DFT results

LiCdZnInTe4 (space group #82), light: lamp, lifetime: 1, gap: HSE06, bands: semilocal, shift: -0.07 / a photovoltaic cell's simulation (drift-diffusion from r2SCAN and HSE06, with an input set by hand) (remark: with an input set by hand) / η_cell under lamp irradiation: 29.8 % / Voc (lamp illumination): 0.83 V / short-circuit current density J_sc normalized to lamp irradiance: 461 mA/W / PV cell fill factor in lamplight: 78 %
MgCd2Te3 (space group Cmc21), light: lamp, lifetime: 1, gap: HSE06, bands: semilocal / a photovoltaic cell's simulation (drift-diffusion, with HSE06's gap and AMSET on r2SCAN's bands) / η_cell under lamp irradiation: 24.4 % / Voc (lamp illumination): 0.96 V / short-circuit current density J_sc normalized to lamp irradiance: 319 mA/W / PV cell fill factor in lamplight: 79 %
ordered Mg0.5Hg0.25Cd0.25Te (space group #160) / a photovoltaic cell's simulation (drift-diffusion, with HSE06's gap and AMSET on r2SCAN's bands) / η_cell under lamp irradiation: 6.3 % / PV cell fill factor in lamplight: 56 % / short-circuit current density J_sc normalized to lamp irradiance: 434 mA/W / Voc (lamp illumination): 0.26 V
ordered Hg0.4Cd0.6Se0.2S0.8 (space group #119) / a photovoltaic cell's simulation (drift-diffusion, with HSE06's gap and AMSET on r2SCAN's bands) / η_cell under lamp irradiation: 4.5 % / PV cell fill factor in lamplight: 52 % / short-circuit current density J_sc normalized to lamp irradiance: 400 mA/W / Voc (lamp illumination): 0.21 V
Tl6Mg5PdO16 (space group #10), light: lamp, lifetime: 1, gap: HSE06, bands: semilocal / a photovoltaic cell's simulation (drift-diffusion, with HSE06's gap and AMSET on r2SCAN's bands) / η_cell under lamp irradiation: 7.7 % / Voc (lamp illumination): 0.77 V / short-circuit current density J_sc normalized to lamp irradiance: 139 mA/W / PV cell fill factor in lamplight: 72 %